Compound, Space group, Case, Theory, Specific surface energy [J m-2]
(110)-oriented intermetallic TaPd surface, P4/mmm, 3.9-Å-thick slab, r2SCAN+SOC, 2.42
(001)-oriented intermetallic Nb2Sn surface, I4/mmm, 4.5-Å-thick slab, r2SCAN+SOC, 2.73